crystal  symmetry  method  remark  CBM effective mass [m0]
Na2HgBr3Cl  Amm2  GGA-PBEsol  -  0.42
Rb2MnF5Br  I4mm, no. 107  r²SCAN  -  1.43
CaSrSTe  R3m, no. 160  optPBE-vdW  -  0.41
Ba2Al2O5  I-42m  r²SCAN  -  0.55
ordered SiS0.5Te1.5  Cm, no. 8  r²SCAN+D3(BJ)  -  0.54
Mg6SeTe5  R3, no. 146  vdW-DF3-opt2  -  0.18
Li2TaNbO6  Imm2  MS0  -  0.58
Zn2Al2O5 (zinc aluminum oxide)  Ima2, no. 46  r²SCAN+D3(BJ)  -  0.34
YRhTe (yttrium rhodium telluride)  F-43m, no. 216  r²SCAN  -  0.14
Au2Bi2O2SSe  P4mm  r²SCAN+rVV10  -  0.26
strontium hexafluoroplumbate(IV)  P312, no. 149  GGA-PBEsol  -  1.04
SrCuLaSe3 (strontium copper lanthanum selenide)  P21/m, no. 11  GGA-PBEsol  -  0.55
ordered Sr0.75Ca0.25S  P4/mmm, no. 123  r²SCAN  doubtful  0.42
SrCa2P2  P-3m1  rMGGAC  doubtful: the run may have ended in a false, metastable or unconverged electronic or spin state  0.74
Pb2Mg2SeSTe2  Pm, no. 6  GGA-PBEsol  doubtful  0.26
BeZn4S5 (beryllium zinc sulfide)  R3m, no. 160  r²SCAN  -  0.22
Li2In2TeSe3  C2  GGA-PBEsol  -  0.20
LuAlBr6 (lutetium aluminum bromide)  C2, no. 5  r²SCAN+D3(BJ)  doubtful  0.77
Cs4Au4Se2TeS  Imm2, no. 44  HISS  -  0.41
Sr2OBrI  C2/m, no. 12  r²SCAN+D4  -  0.36
Pb6SeTe5  C2/m, no. 12  HSE  doubtful  0.15
Sr2ZnAsSb  P21/m, no. 11  rev-vdW-DF2  -  0.45
BaCa2Bi2 intermetallic  P-3m1, no. 164  WC  doubtful  0.49
half-Heusler TiRhBi  -  HSE  -  1.98
TiCoBi intermetallic  F-43m, no. 216  HSE  -  1.24
Sr4HfPbO8 (strontium hafnium lead oxide)  P2/m, no. 10  r²SCAN  -  0.56
MgY2HfO6 (magnesium yttrium hafnium oxide)  R-3, no. 148  HSEsol  -  0.61
In3Al2P4N  Imm2, no. 44  HLE16  -  0.17
AuNCO  Cmcm, no. 63  PBEsol+D3(BJ)  -  0.78
GaSc2Al2N5  C2  optPBE-vdW  -  1.28
PoTe3Se8  C2, no. 5  HSE06+D3(BJ)  -  0.12
TaCoSi (tantalum cobalt silicide)  F-43m, no. 216  HSE  -  1.20